crystal, symmetry, case, method, remark, result
GaIn₃SSe₃, "P3m1, trigonal", "Sn-on-In substitution (next to 1 In and 3 S), under -2% of biaxial strain in the (0001) plane (on the ordered crystal's own axes), 8.33% Sn", PBE+D3(BJ), doubtful, total spin moment per cell 0.111 μB; maximum local spin moment 0.018 μB
CdMg₄O₇Zn₂, "C2/m, monoclinic", -, PBE, -, directionally averaged hole effective mass (harmonic mean) 1.276 m_0; alloy formation enthalpy from the C2/m parent compounds Mg₄Zn₃O₇ and Mg₄Cd₃O₇ 17.21 meV atom⁻¹
Ge₄SeTe₃, -, isolated sheet, vdW-DF-cx, doubtful: it includes the strain energy of another functional's geometry, E_f 0.04 eV atom⁻¹
HfSSe, -, "neutral Hf vacancy in a sheet, 36-atom cell", LDA, -, calculated max. energy gap near EF 0.672 eV; calculated gap between the highest occupied and lowest unoccupied levels 0.058 eV
PtS₄Sn, "P2/m, monoclinic", -, PBE+D3(BJ), -, me* 0.48 m_0
zinc-blende AlP, F-43m, "Pb substituting for Al, 1 in 16", r²SCAN, -, maximum local spin moment 0.085 μB
Pb₃SeSnTe₃, "P4/mmm, tetragonal", -, r²SCAN, -, length of lattice vector a 4.537 Å; lattice constant c 12.81 Å
Se₄TaV (100), "Cmmm, orthorhombic", 8.7 Å film, PBE, -, nearest-neighbor distance averaged over all atoms 2.453 Å; film thickness measured between the outermost atomic centers 8.176 Å; minimum nearest-neighbour distance 2.385 Å
Ta2WPtGe4, Pm, -, revPBE, -, density of electronic states g(E) within roughly 0.4 eV on either side of the Fermi level 0.627 states/eV per atom
Al₃As₄In₂Sb (112̄0), "R3m, rhombohedral", 4.2 Å film, LDA, -, calculated Eg (direct) 1.810 eV
HfTiS4, P2/m, "sheet, 1 layer", PBEsol, -, electron affinity 5.88 eV
Ag2CuAl, P3m1, -, PBEsol, -, c33 204.8 GPa; c44 38.28 GPa
lead(IV) fluoride, "I4/mmm, tetragonal", "isolated sheet, 1 layer", PBE+D3(BJ), -, calculated Eg (direct) 2.768 eV
MgZnSiGeO6, R3, "neutral Ge vacancy, 40-atom cell", revPBE, -, total spin moment per cell 4 μB; maximum local spin moment 0.546 μB
SrZrAs2, R-3m, -, PBE+rVV10L, -, density of electronic states g(E) within roughly 0.4 eV on either side of the Fermi level 0.200 states/eV per atom
lanthanum orthotantalate, "P2/c, monoclinic", -, PBEsol, -, E_f -3.48 eV atom⁻¹
ClIn₂PPd₃, "R3m, rhombohedral", "N-on-P substitution, 1 in 4", LDA, -, density of electronic states g(E) within roughly 0.4 eV on either side of the Fermi level 0.411 states/eV per atom
MgMn6Al2GaAs3, P-6m2, -, PBE, -, magnetic moment per atom 0.96 μ_B/atom
BiSb₃Se₃Te₃, "Pm, monoclinic", "isolated sheet, 2 layers", LDA, -, calculated Eg (direct) 0.411 eV
Al₄Ti (001), "Immm, orthorhombic", 14.0 Å film, LDA, doubtful: it includes the strain energy of another functional's geometry, surface energy 1.54 J/m2
Ni4AuCuSn2, R-3m, "Al substituting for Ni (next to 3 Au, 1 Cu, 6 Ni and 4 Sn), 1 in 16", PBEsol, -, length of lattice vector a 4.246 Å; lattice constant c 21.18 Å; average nearest-neighbor distance at the 14-coordinate dopant site 2.857 Å; relative change in mean atomic volume 1.719 %
Mo₃Te₈Zr, "Pm, monoclinic", "Br-on-Te substitution (site 3 of 8), 1 in 16", rVV10, -, substitutional energy -0.56 eV
SeTe₂Zn₃, "P3m1, trigonal", -, r²SCAN, -, length of lattice vector a 4.223 Å; lattice constant c 10.32 Å
FeIn₂MnO₆, "P6̄m2, hexagonal", -, r²SCAN, not the ground state, density of electronic states g(E) within roughly 0.4 eV on either side of the Fermi level 0.079 states/eV per atom; spin polarisation in the vicinity of the Fermi level -30.06 %; maximum local spin moment 3.816 μB